First-principles data

At the r2SCAN+rVV10 level, CaAu (space group No. 63) shows an intermediate-to-maximum principal plasma frequency ratio of 0.74, an α_sol (flat surface) of 39 %, a daylight transmittance at a film thickness of 10 nm of 52 %, a −Re(ε)/Im(ε) at a wavelength of 1550 nm of 0.65, a reflectance R at λ = 1550 nm of 77 % and a reflectance contrast between polarisations at 1550 nm of 19 points. At the DFT (r2SCAN) level, Mg3PtAl3Ge2 (space group P-62m) shows an intermediate-to-maximum principal plasma frequency ratio of 0.71, an α_sol (flat surface) of 46 %, a daylight transmittance at a film thickness of 10 nm of 14 %, a −Re(ε)/Im(ε) at a wavelength of 532 nm of 0.00, a reflectance R at λ = 532 nm of 59 % and a reflectance contrast between polarisations at 532 nm of 2 points. At the r2SCAN+rVV10 level, SrZnBi2 (space group I4/mmm) shows an intermediate-to-maximum principal plasma frequency ratio of 1, an α_sol (flat surface) of 48 % and a daylight transmittance at a film thickness of 10 nm of 29.7 %. According to DFT (r2SCAN), YPb2 (space group No. 63) has an intermediate-to-maximum principal plasma frequency ratio of 0.81, an α_sol (flat surface) of 34 %, a daylight transmittance at a film thickness of 10 nm of 24.4 %, a −Re(ε)/Im(ε) at a wavelength of 555 nm of 0.26, a reflectance R at λ = 555 nm of 57 % and a reflectance contrast between polarisations at 555 nm of 5 points. According to DFT (r2SCAN), Zr5Te4 (space group No. 87) has an intermediate-to-maximum principal plasma frequency ratio of 1, an α_sol (flat surface) of 50 %, a daylight transmittance at a film thickness of 200 nm of 0.00 %, a −Re(ε)/Im(ε) at a wavelength of 555 nm of 0.00, a reflectance R at λ = 555 nm of 41 % and a reflectance contrast between polarisations at 555 nm of 20 points. According to DFT (r2SCAN), NpRh4Zn3 (space group No. 123) has an intermediate-to-maximum principal plasma frequency ratio of 1, an α_sol (flat surface) of 44 %, a daylight transmittance at a film thickness of 200 nm of 0.00 %, a −Re(ε)/Im(ε) at a wavelength of 555 nm of 0.00, a reflectance R at λ = 555 nm of 49 % and a reflectance contrast between polarisations at 555 nm of 2 points. According to DFT (r2SCAN), In2Sn (space group No. 12) has an intermediate-to-maximum principal plasma frequency ratio of 1, an α_sol (flat surface) of 12 %, a −Re(ε)/Im(ε) at a wavelength of 1550 nm of 2.47, a reflectance R at λ = 1550 nm of 95 % and a reflectance contrast between polarisations at 1550 nm of 1 points. At the r2SCAN+rVV10 level, MoRuBe (space group No. 46) shows an intermediate-to-maximum principal plasma frequency ratio of 0.51, an α_sol (flat surface) of 38 %, a daylight transmittance at a film thickness of 10 nm of 12 %, a −Re(ε)/Im(ε) at a wavelength of 633 nm of 0.00, a reflectance R at λ = 633 nm of 61 % and a reflectance contrast between polarisations at 633 nm of 3 points.